rutile-type TiO2 with 2 substitutional Al on the Ti sublattice and 1 vacancy on the O sublattice per 8-formula-unit cell, coherent (110) epitaxy on SnO2, most stable of the configurations tested, P1, ideal rutile setting with a ≤ b, single-domain state at 0 K, strain held fixed / DFT (LDA) (remark: the same calculation in r2SCAN+rVV10 missed its lab check; the cell is polar, so this may be a frozen ferroelectric's response; undoped rutile TiO2 comes out much too soft) / static relative permittivity εr (lowest principal value) 31.0 / middle principal value of the diagonalised static permittivity tensor 44.7 / static dielectric constant κ along the highest-permittivity principal axis 51.2
[Cu(C6H5O7)(H2O)3]- (solvent: water), octahedral, doublet, ligand bound by 1 alcohol OH and 2 carboxyl O, protonated at coordinated alcohol O; ligand, in any protonation state: citrate / B3LYP-D4/C-PCM with no outer waters / length of the bond between Cu and the carboxyl O of the ligand 1.970 Å / bond length from Cu to the ligand's alcohol OH 2.290 Å / shortest Cu–O(water) distance 2.055 Å / maximum Cu–O(water) bond length 2.377 Å
bare W(110), reaction RuCpEt(CO)2 → Ru(C5H5)Et(CO)* + CO* (RuCpEt(CO)2 = dicarbonyl(cyclopentadienyl)(ethyl)ruthenium), 1.13 nm² cell / r2SCAN+rVV10 (remark: an unconfirmed saddle) / Bader net atomic charge of the reacting W at the saddle point 0.37 e / Bader net atomic charge of the reacting Ru at the saddle point 0.45 e / Bader net atomic charge of the reacting C at the saddle point 0.25 e
gas-phase reaction TiH(OiPr)3 → Ti(OiPr)2 + iPrOH / PBE0-D3(BJ) (remark: not checked against measurements) / ΔH_rxn at 298 K 265.9 kJ mol⁻¹ / entropy of reaction at 298 K and 1 bar 193 J/(mol K)
diffusion of the Co self-interstitial along the coincidence interface of B20 CoSi(001) with Ru(0001), coincidence lattice with 5:15 surface cells, θ = 11.6°, ε(Ru) = 2.5%, -1.4% / RPBE (remark: the same calculation in r2SCAN missed its lab check; an idealized interface; the defect's lowest form includes an antisite, and might come apart; not relaxed in its magnetic state; the interface was relaxed in a higher electronic state) / defect segregation energy with respect to bulk CoSi (negative = bound) -2.62 eV
amorphous In2O3, In atom (with a share of the trapped electrons; neighbours O at 2.10, 2.16, 2.25 and 2.43 Å; nearest metal In at 2.86 Å; 1.75 Å from the defect) at an O vacancy (charge 0; the missing O was bonded to 3 In; nearest metals In at 1.8 Å, In at 1.8 Å, In at 2.5 Å, In at 3.4 Å and In at 3.7 Å) / DFT-r2SCAN (remark: not checked against measurements; a learned potential made the glass; with the core hole its sign may differ) / initial-state In 1s binding energy relative to the average for indium in the defect-free film 0.62 eV / In 1s binding energy shift in the initial-state approximation, relative to the same atom without the defect 0.51 eV
dried a-SiO2 slab with a free OH coverage of 1.4 nm⁻² and strained Si exposed at the surface, S atom (bonded to H and C, and to Si of the surface) of intact adsorbed EtSH, areal coverage of 0.69 per square nanometer / r2SCAN ΔSCF on r2SCAN+rVV10 geometries (remark: its lab check passed, but had no case like this; one small patch, and a learned potential made the glass; the surface is metastable, as it has a lower form; at best metastable, as a reacted form is lower) / S 2p3/2 core ionization energy (relative to the vacuum level of the surface with no adsorbate, calibrated using one experimental peak) 170.91 eV
monoclinic HfO2 in P21/c, F on O's site next to F on O's site, charge -1, spin 1/2, on the O site with 3 Hf at a mean 2.08 Å and the O site with 3 Hf at a mean 2.08 Å, about C1 symmetry, nucleus: Hf with 6 O at 2.03 to 2.34 Å, 3.08 Å from the atom with the most spin / DFT-HSE06 (remark: hardly checked against measurements for such a metal; the orbital term is left out, and may be large; the isotropic part lacks core polarization) / ¹⁷⁷Hf Fermi contact hyperfine interaction 6.27 MHz / ¹⁷⁷Hf anisotropic hyperfine parameter b (A∥ = a + 2b) 4.42 MHz
zincblende Si0.5Ge0.5, platinum substituting for silicon (Pt_Si), atomically ordered alloy, net magnetization 1 μB/cell (q = +1), 2 μB/cell (q = 0) / DFT-HSE06 (remark: the same atoms are lower as another defect; the spin is unsure) / offset ΔQ of the potential energy curve minima for charge states +1 and 0 2.14 amu^½ Å / ΔR_max between charge states +1 and 0 0.09 Å
the reaction MoO2Cl2* + SiCl3* → MoO2Cl* + SiCl4* on Mo/Si-terminated tetragonal MoSi2(110) / optB88-vdW//rev-vdW-DF2 (remark: this method puts whole depositions too far uphill) / reaction energy with each species adsorbed separately 0.53 eV
bond scission of adsorbed CH3C(CH)OH that gives CH3C(C)OH* and H* on iridium (211) / r2SCAN+rVV10//rev-vdW-DF2 (remark: the same calculation in rev-vdW-DF2 missed its lab check) / ETS − EIS, with the adsorbed reactant as initial state 0.68 eV
an isolated pair of neutral O atoms, lowest electronic state found / scalar-relativistic r2SCAN / HOMO energy at 0.07 Å -7.82 eV / HOMO energy at 0.1 Å -7.39 eV / HOMO energy at 0.125 Å -7.19 eV / HOMO energy at 0.15 Å -6.64 eV / HOMO energy at 0.2 Å -6.00 eV / HOMO energy at 0.25 Å -5.76 eV